Simulation summary

Migration of the Ga<sub>Y</sub>–V<sub>Y</sub> pair in cubic O<sub>3</sub>Y<sub>2</sub> (path: the lowest for long-range travel, charge -3) was studied in PBEsol (remark: not checked against measurements), where its migration barrier E<sub>m</sub> equals 2.20 eV. HCl(ads) → Cl(ads) + H(ads) on Mo(321) with 7.2 Cl atoms per nm² preadsorbed (slab area 1.11 × 10⁻¹⁴ cm² per cell) was studied in r²SCAN+rVV10//rev-vdW-DF2 (remark: the same calculation in rev-vdW-DF2 missed its lab check on clean surfaces' barriers; the saddle has no imaginary mode on a rigid slab; any barrier to entering the layer is left out; the saddle is mainly another motion than the bond's breaking; the top lies below the separated reactants or products), where its transition-state energy relative to the gas-phase reactant equals -0.28 eV.